DFT results

crystal & space group & system & theory & remark & heat of formation [eV/atom] \\
\hline
orthorhombic intermetallic Mn$_4$PdNi$_5$ & Pmmm & - & PBEsol & - & 0.0 \\
Sr2SnSb2 & P4/mbm & - & PBEsol & - & -0.8 \\
tetragonal cesium gold hydride (CsAuH$_3$) & I4/mmm & - & PET-MAD-S 1.6 (machine-learned potential) & - & -0.2 \\
tetragonal calcium indium oxide (Ca$_4$In$_2$O) & I4$_1$/amd & - & HSE06 & doubtful: it includes the strain energy of another functional's geometry & -1.1 \\
tetragonal Sc$_4$AsTe$_4$ & I4/m & - & PBEsol & - & -1.2 \\
monoclinic In$_2$BiSbTe$_6$ & Pm & nanosheet, number of layers: 1 & r²SCAN+D3(BJ) & - & -0.2 \\
Cs2Ti2Te3Se & P1 & - & r²SCAN & - & -1.2 \\
Sr2Sc2Bi2S & I4/mmm & - & LDA & doubtful: it includes the strain energy of another functional's geometry & -1.3 \\
monoclinic magnesium aluminum gallium telluride (Mg$_2$Al$_3$GaTe$_8$) & C2 & - & r²SCAN & - & -0.7 \\
monoclinic Zr$_2$Hf$_3$S$_9$Te & Cm & nanosheet, number of layers: 1 & r²SCAN+rVV10 & doubtful: it includes the strain energy of another functional's geometry & -1.7 \\
monoclinic ZrTe$_2$S & P2$_1$/m & - & LDA & - & -1.0 \\
orthorhombic ZnBeGe$_2$N$_4$ & Ama2 & - & SevenNet-0 (machine-learned potential) & - & -0.4 \\
orthorhombic intermetallic VCr$_2$Pt$_8$ & Immm & - & PBEsol & - & -0.2 \\
monoclinic intermetallic Zr$_3$Sc$_5$Fe$_2$Co$_6$ & C2 & - & MACE-MPA-0 (machine-learned potential) & - & -0.3 \\
tetragonal AlIn$_2$NAs$_2$ & I-4m2 & - & MACE-MPA-0 (machine-learned potential) & - & -0.1 \\
orthorhombic MoNb$_2$SiGe & Pmc2$_1$ & - & r²SCAN & - & -0.5 \\
Bi2SSeTe & C2/m & - & SevenNet-0 (machine-learned potential) & doubtful: it includes the strain energy of another functional's geometry & -0.3 \\
CeCuOTe & P4/nmm & - & optPBE-vdW & doubtful: it includes the strain energy of another functional's geometry & -1.9 \\
orthorhombic intermetallic Hf$_3$Mo$_2$Pd & Cmmm & - & r²SCAN+SOC & doubtful: it includes the strain energy of another functional's geometry & -0.3 \\
tetragonal intermetallic LaAg$_4$Al$_2$ & I4/mmm & - & MACE-MPA-0 (machine-learned potential) & - & -0.3 \\
triclinic Al$_2$Ga$_2$TeSe$_5$ & P1 & - & r²SCAN & - & -0.8 \\
orthorhombic intermetallic Sc$_2$IrCoGa$_4$ & Amm2 & - & r²SCAN & - & -0.7 \\
tetragonal ordered SnS$_{0.2}$Se$_{0.8}$ & I4/mmm & - & LDA & doubtful: it includes the strain energy of another functional's geometry & -0.5 \\
cubic intermetallic VIn$_4$ & Im-3m & - & BEEF-vdW & doubtful: it includes the strain energy of another functional's geometry & 0.1 \\